First-principles data

Within DFT (PBEsol), Zn at the bcc Mo Σ19 (116)[1-10] symmetric tilt boundary (one segregated atom for every 0.61 nm² of boundary) (remark: the same calculation in r2SCAN missed its lab check) is found to have an E_seg at the most favorable segregation site, relative to a substitutional site in bulk Mo (negative if bound) of -0.96 eV.